Simulation summary

ScHf2Ni4Ge4 [Immm]; r2SCAN; colour parameter L* 75; color coordinate a* 1; b* -1; C*ab 1
La1 Mg2 Pd2 [I4/mmm, #139]; r2SCAN; colour parameter L* 79; color coordinate a* 10; b* 9; C*ab 14